Simulation summary

Mg2PdPt [I4/mmm] by the RPA on formation and cohesion (on r²SCAN's orbitals) → RPA formation energy -0.82 eV per atom, cohesive energy E_coh from ACFDT-RPA 3.80 eV per atom
Y3ZrO6 [R-3] by the RPA on formation and cohesion (on r²SCAN's orbitals) (remark: from hcp Zr) → RPA formation energy -3.69 eV per atom
Ru3B4 [P63/mmc] by the RPA on formation and cohesion (on r²SCAN's orbitals) → RPA formation energy -0.31 eV per atom, cohesive energy E_coh from ACFDT-RPA 6.33 eV per atom
ScNiC2 [Amm2] by the RPA on formation and cohesion (on r²SCAN's orbitals) → RPA formation energy -0.34 eV per atom, cohesive energy E_coh from ACFDT-RPA 5.94 eV per atom